First-principles data

compound & space group & case & functional & remark & result \\
\hline
RbScSe2O6 & P63mc & Cl substituting for O (4-fold site), 1 in 24 & r²SCAN & - & total spin moment per cell 1 μB; max. atomic spin moment m$_{s}$ 0.179 μB \\
ordered In$_{0.5}$Al$_{0.5}$Cl$_{3}$ & #5 & nanosheet, layer count 2 & rVV10 & - & electron affinity χ 4.5 eV \\
Ag$_{4}$SnBi & #216 & - & LDA & - & density of electronic states g(E) within roughly 0.4 eV on either side of the Fermi level 0.330 states/eV per atom \\
Fe$_{6}$Ga$_{2}$Al(100) surface & #12 & slab thickness = 3.9 Å & r²SCAN & doubtful: the cells may differ in a second way, such as a distortion that only some of them made, so their differences needn't come from the stated change & E$_{surf}$ 1.9 J m⁻² \\
CaMg$_{4}$Ge$_{3}$ & #123 & - & HSE03 & - & density of electronic states g(E) within roughly 0.4 eV on either side of the Fermi level 0.153 states/eV per atom \\
Ca$_{2}$Pd$_{3}$Zn & #166 & Sr at the Ca position, substituted fraction x = 1/8 & BLYP & doubtful: it includes the strain energy of another functional's geometry & substitution energy E$_{sub}$ 0.3 eV \\
Pd$_{5}$HgP & #123 & neutral missing Hg atom, supercell size: 28 atoms, reference: pure elements & r²SCAN+SOC & - & formation energy E$_{f}$ 2.3 eV \\
V2MoPd & P4/mmm & (110) surface, 6.5 Å film & HSE12s+SOC & doubtful: it includes the strain energy of another functional's geometry & E$_{surf}$ 2.3 J m⁻² \\
ordered InP$_{0.625}$As$_{0.375}$ & #156 & neutral In self-interstitial, supercell size: 48 atoms, reference: pure elements & r²SCAN & doubtful & formation energy E$_{f}$ 2.7 eV \\
Ru$_{2}$OsP$_{12}$ & #1 & - & r²SCAN+rVV10 & - & effective mass of electrons 0.48 m_0 \\
SrMoF$_{6}$(110) surface & #87 & slab thickness = 4.3 Å & AM05 & doubtful: it includes the strain energy of another functional's geometry & E$_{surf}$ 0.3 J m⁻² \\
K$_{2}$LiScCl$_{6}$(100) surface & #87 & slab thickness = 3.4 Å & HISS & doubtful: it includes the strain energy of another functional's geometry & E$_{surf}$ 0.3 J m⁻² \\